DFT results

Within r²SCAN on HSE06 geometries, interstitial Au in monoclinic HfO2 in P21/c (charge +2, spin 1/2, about Ci symmetry, nucleus: O with 1 Au at 2.09 Å and 3 Hf at 2.13 to 2.26 Å, 2.09 Å from the atom with the most spin, mean of 2 alike) (remark: this charge is never the stable one) is found to have a ¹⁷O quadrupole coupling constant of -5.35 MHz and a site spin magnetisation (Voronoi-cell integration) of 0.136 electrons.
A Se dopant on an O site in quartz (O2Si) in P3_221 (charge +1, spin 1/2, about C1 symmetry, nucleus: O with 2 Si at 1.58 to 1.62 Å, 3.12 Å from the atom with the most spin) was studied in r²SCAN on HSE06 geometries, where its ¹⁷O quadrupole coupling constant equals -5.03 MHz and its site spin magnetisation (Voronoi-cell integration) equals 0.028 electrons.